| Formula | Symmetry | Case | Method | Remark | Transverse orbital magnetoresistance Δρ/ρ (averaged over three axes, with field times mean free path at 100 T nm) [%] | Transverse orbital magnetoresistance Δρ/ρ (averaged over three axes, with field times mean free path at 1000 T nm) [%] | Longitudinal orbital magnetoresistance Δρ/ρ (averaged over three axes, with field times mean free path at 100 T nm) [%] | Longitudinal orbital magnetoresistance Δρ/ρ (averaged over three axes, with field times mean free path at 1000 T nm) [%] |
|---|---|---|---|---|---|---|---|---|
| CaMgPb | Pnma | r2SCAN structure, axes b < a < c | LAK + Boltzmann transport with a constant mean free path | not checked against measurements; its Fermi surface is small, so slight doping could change this greatly | 3.2 | 130 | 0.68 | 13 |
| C14 Laves phase KAu2 | - | r2SCAN structure | r²SCAN with spin–orbit coupling + Boltzmann transport with a constant mean free path | not checked against measurements | 0.83 | 31 | 0.22 | 6.6 |
| ZrCl | R-3m | r2SCAN structure | r²SCAN with spin–orbit coupling + Boltzmann transport with a constant mean free path | not checked against measurements; without dispersion, so weakly bound layers or chains may lie too far apart; the lattice has imaginary phonons at 295 K in one or more functionals | 1.4 | 75 | 0.32 | 2.4 |
| Cu2SnTe3 | Imm2 | r2SCAN structure, axes a < c < b | r²SCAN with spin–orbit coupling + Boltzmann transport with a constant mean free path | not checked against measurements; without dispersion, so weakly bound layers or chains may lie too far apart; its Fermi surface is small, so slight doping could change this greatly; it has a gap, or nearly one, in some functional, so may be no metal | 2.5 | 130 | 0.47 | 6.3 |
| HfAuGa | P-6m2 | r2SCAN structure | HSE06 + Boltzmann transport with a constant mean free path | not checked against measurements | 0.90 | 47 | 0.35 | 12 |
| Y2Au2In | P4/mbm | r2SCAN structure | LAK + Boltzmann transport with a constant mean free path | not checked against measurements | 3.3 | 60 | 2.2 | 22 |
| La2Zn17 | R-3m | r2SCAN structure | r²SCAN with spin–orbit coupling + Boltzmann transport with a constant mean free path | not checked against measurements | 4.0 | 100 | 2.1 | 28 |
| Ru2B3 | P63/mmc | r2SCAN structure | r²SCAN + Boltzmann transport with a constant mean free path | not checked against measurements | 0.29 | 14 | 0.025 | 0.99 |
| PtHg2 | P4/mmm | r2SCAN structure | PBEsol + Boltzmann transport with a constant mean free path | not checked against measurements; the lattice has imaginary phonons at 295 K in one or more functionals | 0.41 | 15 | 0.22 | 8.0 |
| NiAs-type IrSb | - | r2SCAN structure | LAK + Boltzmann transport with a constant mean free path | not checked against measurements; the lattice has imaginary phonons at 295 K in one or more functionals | 0.61 | 20 | 0.13 | 4.4 |
| PdPb2 | I4/mcm | r2SCAN structure | r²SCAN with spin–orbit coupling + Boltzmann transport with a constant mean free path | not checked against measurements | 2.4 | 66 | 1.2 | 22 |
| Ti3Pd5 | P4/mmm | r2SCAN structure | r²SCAN with spin–orbit coupling + Boltzmann transport with a constant mean free path | not checked against measurements; the lattice has imaginary phonons at 295 K in one or more functionals | 2.1 | 53 | 0.72 | 11 |